compound  symmetry  case  method  remark  result  lab value
Sn2O  P42/mcm  -  r2SCAN+rVV10  -  formation energy -0.77 eV/atom  -
triclinic TbInZrS5  P-1  -  r2SCAN+rVV10  -  volume 24.4 Å³/atom  -
hexagonal rubidium auride (RbAu)  P6_3/mmc  (10-11) face  r2SCAN meta-GGA  -  ionization energy 3.05 eV  -
TlFeTe2  C2/c  -  r2SCAN+rVV10  -  net magnetic moment 0.00 μB/atom  -
orthorhombic ZrMoMn  Imma  -  r2SCAN meta-GGA  -  volume 16.9 Å³/atom  -
SrSnGeO5  Pbam  -  r2SCAN meta-GGA  -  volume 12.8 Å³/atom  -
orthorhombic diphosphorus pentoxide (P2O5)  Pnma  (100) face  r2SCAN+rVV10  -  ionization energy 9.91 eV  -
Ag3CuTeSe  I213  (110) surface  r2SCAN+rVV10  perhaps lowered by a distortion  surface energy 0.50 J/m2  -
rhombohedral MoSe  R-3m  -  the learned potential PET-MAD, at its own relaxed structure and not DFT's  -  volume in a learned potential, at its own relaxed structure 19.39 Å³ per atom; formation energy in a learned potential, at its own relaxed structures -0.189 eV per atom; energy above rivals in a learned potential, at its own relaxed structures 377 meV per atom  Mo6Se6 (phase not stated): formation enthalpy = -478.4 kJ/mol, or -0.4132 eV/atom (298 K, fluorine combustion calorimetry)
rhombohedral La13Ti10OsO42  R3  -  r2SCAN+U  -  formation energy -3.54 eV/atom  -
NdYSc2O6  Pmc21  -  r2SCAN meta-GGA  -  formation energy -3.82 eV/atom  -
monoclinic CuGeC  C2  -  r2SCAN meta-GGA  -  density 5.58 g/cm³; energy above competing phases 90 meV/atom; cohesive energy 5.04 eV/atom; states at Fermi level 0.18 per eV per atom  -
triclinic Ga2Si  P-1  -  r2SCAN meta-GGA  -  volume 20.2 Å³/atom  -
tetragonal FePdPt  P4mm  -  r2SCAN meta-GGA  -  volume 14.3 Å³/atom  -
cubic ordered Hf0.5Zr0.5Fe2  F-43m  double counting: fixed, bands: pbesol, kelvin: 600  PBEsol+DMFT at 600 K with a fixed double counting  -  magnetic ions' share of the states at the poorer edge of the gap by DMFT, taken as 0 if there is no gap or a wide band sets it 0.00 %  -
monoclinic gallium(III) oxide (Ga2O3)  C2/c  -  r2SCAN meta-GGA  -  formation energy -2.08 eV/atom  Ga2O3 (C2/m): formation enthalpy = -1080 kJ/mol (298 K)
Ba2CaMoO6  Fm-3m  -  r2SCAN meta-GGA  -  net magnetic moment 0.00 μB/atom  -
monoclinic TiWO5  P2_1/c  -  r2SCAN meta-GGA  -  volume 11.2 Å³/atom  -
GaMo3N5  R-3m  -  r2SCAN meta-GGA  -  volume 11.1 Å³/atom  -
PbTiO3  R-3  -  r2SCAN+U+rVV10  -  calculated band gap 2.43 eV  -
rhombohedral ordered Sc0.75Al0.25N  R-3m  -  HSE06 hybrid DFT  -  calculated band gap 1.26 eV  -
monoclinic Y4CoSi2  C2/m  -  r2SCAN meta-GGA  -  largest atomic moment 1.51 μB; magnetisation 0.05 T; size of the spin polarisation at Fermi level 20 %; lead of parallel spins over the best other order -59 meV per magnetic atom  -
hexagonal Cr2Ge  P-62m  -  r2SCAN meta-GGA  -  largest atomic moment 3.32 μB; magnetisation 0.04 T; size of the spin polarisation at Fermi level 36 %; lead of parallel spins over the best other order -229.8 meV per magnetic atom  -
monoclinic NaNi3O6  C2/m  -  r2SCAN+U+rVV10  -  shear modulus 46.7 GPa; Young's modulus 117 GPa  -
orthorhombic Bi2Co2O5  Pccn  -  r2SCAN+U+rVV10  -  volume 15.1 Å³/atom  -
tetragonal copper zinc germanium sulfide (Cu2ZnGeS4)  P-42m  -  r2SCAN meta-GGA  -  shear modulus 37 GPa; Young's modulus 97 GPa  -
monoclinic Mg7Fe22O40  Cm  -  r2SCAN+U  -  net magnetic moment 1.16 μB/atom  -
monoclinic Hg5W18O54  Cm  -  HSE06 hybrid DFT  -  net magnetic moment 0.00 μB/atom  -
rhombohedral Sr9Nb7O24  R-3  -  r2SCAN meta-GGA  -  formation energy -3.10 eV/atom  -
As2O5  C2/c  -  r2SCAN+rVV10  -  shear modulus 38 GPa; Young's modulus 94 GPa  -
Ba(O2)F  Cmme  -  r2SCAN meta-GGA  -  density 4.89 g/cm³; energy above competing phases 39 meV/atom; cohesive energy 4.47 eV/atom  -
monoclinic BiNbSe4  P2/c  -  r2SCAN+rVV10  -  formation energy -0.54 eV/atom  -